According to r2SCAN, tetragonal Li2RbF3 (I4/mmm) has a length of lattice vector a of 3.850 Å and a lattice constant c of 9.747 Å.

According to AM05, Ag2AlGaS2Te2 (C2) has a mixing energy relative to AgGaSTe and AgAlSTe in the I212121 structure of 0.869 meV/atom.

According to SevenNet-l3i5 (machine-learned potential), hexagonal PdBaO3 (P63mc) has a formation energy per atom of -1.40 eV per atom.

At the r2SCAN+rVV10 level, the (100) surface of Sr4PbS5 (I4/mmm) (8.4 Å film) shows a conduction band minimum below the vacuum level of 2.40 eV.

According to SevenNet-l3i5 (machine-learned potential), a neutral Mg-on-Ca antisite in BaCaMgZn (F-43m) (32-atom cell, from the pure elements) has a formation energy E_f of 0.27 eV.

At the BEEF-vdW level, L12 Ni3Ge shows an average DOS within approximately ±0.4 eV of the Fermi level of 0.765 states/eV per atom.

At the PBEsol level, the (110) tetragonal PdCoTiZr surface (P4mm) (thickness t = 6.3 Å) shows a surface energy γ of 1.84 J/m2.

According to AM05, a slab cut parallel to the (010) plane of silver(II,III) oxide (t ≈ 9 Å, outermost O atoms replaced with N) has a work function φ of 5.40 eV.